Simulation summary

| Crystal | Case | Functional | Remark | Result |
|---|---|---|---|---|
| gaseous WOBr2 | name: dibromooxotungsten | B2GP-PLYP-D3(BJ)//ωB97X-D3(BJ) | not checked against measurements; a ground state's spin is unsure | vertical ionization energy 8.51 eV; adiabatic ionization energy 8.31 eV; vertical electron affinity 1.94 eV; adiabatic electron affinity 2.01 eV |
| gaseous Nb(NtBu)Br3 | name: tribromo(tert-butylimido)niobium | B2GP-PLYP-D3(BJ)//ωB97X-D3(BJ) | not checked against measurements | vertical ionization energy 9.80 eV; adiabatic ionization energy 9.34 eV; vertical electron affinity 1.08 eV; adiabatic electron affinity 1.62 eV; anion vertical detachment energy 1.95 eV |
| gaseous PCl2(NEtMe) | name: dichloro(ethylmethylamino)phosphine | r²SCAN-D4//ωB97X-D3(BJ) | not checked against measurements | vertical ionization energy 8.92 eV; adiabatic electron affinity 0.97 eV; anion vertical detachment energy 2.95 eV |
| gaseous AlF3(OMe2) | name: (dimethyl ether)trifluoroaluminium | ωB97M-V//ωB97X-D3(BJ) | not checked against measurements | vertical ionization energy 12.42 eV; adiabatic ionization energy (the cation is in loosely held pieces) 10.94 eV |
| gaseous CrO2F | name: fluorodioxochromium | B2GP-PLYP-D3(BJ)//ωB97X-D3(BJ) | not checked against measurements; the double hybrid and the other functionals disagree; spin-contaminated | vertical ionization energy 7.79 eV; adiabatic ionization energy 7.63 eV; vertical electron affinity 4.11 eV; adiabatic electron affinity 4.66 eV |
| gaseous OCH2CF3 | name: 2,2,2-trifluoroethoxyl radical | CCSD(T)//ωB97X-D3(BJ) | not checked against measurements | vertical ionization energy 11.69 eV; adiabatic ionization energy (the cation is rearranged) 7.78 eV; vertical electron affinity 2.33 eV; anion vertical detachment energy 2.75 eV |
| gaseous As(NMe2)3 | name: tris(dimethylamino)arsine | ωB97M-V//ωB97X-D3(BJ) | not checked against measurements | vertical ionization energy 7.66 eV; adiabatic ionization energy 7.27 eV |
| gaseous MoMe(CO) | name: carbonyl(methyl)molybdenum | CCSD(T)//ωB97X-D3(BJ) | not checked against measurements | vertical ionization energy 7.76 eV; adiabatic ionization energy 6.90 eV; vertical electron affinity 0.72 eV |